La4RuCu in C2/c, monoclinic
functional: r2SCAN
plasma frequency: 2.33 eV
rms Fermi velocity: 2.33 ×10⁵ m/s
resistivity times mean free path: 22.9 ×10⁻¹⁶ Ω m²
lowest plasma frequency: 2.15 eV
highest plasma frequency: 2.58 eV
resistivity times mean free path along best axis: 18.8 ×10⁻¹⁶ Ω m²

YAu2Al in R-3m
functional: r2SCAN
reflectance (450 nm): 34 %
reflectance (550 nm): 61 %
reflectance (633 nm): 69 %
reflectance (650 nm): 70 %

NaFeP2O7 in P21/c
functional: r2SCAN+U
nearest neighbours (P–O): 1.50 Å
nearest neighbours (Fe–O): 1.95 Å
nearest neighbours (Na–O): 2.38 Å

LaAgO3 in R-3c
functional: r2SCAN
states at the Fermi level per eV per atom of its element (Ag 4d): 0.28
states at the Fermi level per eV per atom of its element (La 5d): 0.018
states at the Fermi level per eV per atom of its element (La 4f): 0.008
states at the Fermi level per eV per atom of its element (O 2p): 0.15

TlBr4 in C2/m, monoclinic
functional: r2SCAN+rVV10
energy above hull: 53 meV/atom
cohesive energy: 2.06 eV/atom
density: 4.61 g/cm³
formation energy with spin-orbit coupling: -0.394 eV/atom

BaIrP in P213, cubic
functional: r2SCAN
wavelength (dip in reflectance): 670 nm
reflectance (dip in reflectance): 35 %

ordered BaIn0.5Ga1.5Ge2 in P-4m2, tetragonal
functional: r2SCAN
plasma frequency: 5.34 eV
rms Fermi velocity: 9.05 ×10⁵ m/s
resistivity times mean free path: 17.3 ×10⁻¹⁶ Ω m²
lowest plasma frequency: 1.32 eV
highest plasma frequency: 6.47 eV
resistivity times mean free path along best axis: 12.0 ×10⁻¹⁶ Ω m²

BiCd3GaO6 in R3m, rhombohedral
functional: r2SCAN
electron mass (in the ab plane): 0.35 m_e
electron mass (along c): 0.42 m_e

Rb3Au3Sb2 in R-3m, rhombohedral
functional: r2SCAN+rVV10
field gradient Vzz (Sb): 0.96 ×10²¹ V/m²
field gradient's asymmetry (Sb): 0.00
quadrupole coupling size (Sb): 12.6 MHz
highest NQR line (Sb): 3.77 MHz

CsHSO4 in P21/c
functional: r2SCAN
hole mass (at 8° from c): 24 m_e

LiNpBr5 in C2/c, monoclinic
functional: r2SCAN+rVV10
computed least direct gap: 1.54 eV
computed band gap with spin-orbit coupling: 1.37 eV

HfTiCAs in P63mc, hexagonal
functional: r2SCAN
permittivity at 633 nm (ε1): 7.5
permittivity at 633 nm (ε2): 15